DFT results

monoclinic ordered Sc$_{0.75}$Al$_{0.125}$In$_{0.125}$N (space group P2/m, #10), uniaxial [010] strain of +0.5%; PBE; longest distance from In to its first shell of neighbours 2.300 Å; mean transverse strain -0.100 %